Computed values

When the electron-induced ion-pair dissociation of gaseous SnCl$_3$(O$_2$CH) into the SnCl$_3$⁻ anion and a rearranged O$_2$CH⁺ cation is calculated with ωB97M-V//ωB97X-D3(BJ) (remark: not checked against measurements), the thermochemical threshold energy at 0 K is 7.01 eV.
When Rh on Al's site in alpha-Al2O3 (R-3c) (net spin 1 μB at charge -1 and 2 μB at charge -2) is calculated with DD-r²SCAN + one-dimensional multiphonon theory with HSE06 coupling (remark: such values missed their lab check badly, and real capture can be far faster), the direct multiphonon capture cross-section at 300 K (electron capture at charge -1) is 2.1e-19 cm².